DFT results

When MnCo (P4/mmm) is calculated with WC (remark: not the ground state), the density of states within about 0.2 eV of the Fermi energy is 1.116 states/eV per atom, the Fermi-surface average of v$_F$ is 3.644 10⁵ m/s, the spin polarization ratio near the Fermi energy is 33.71 % and the max. atomic spin moment m$_s$ is 0.928 μ_B.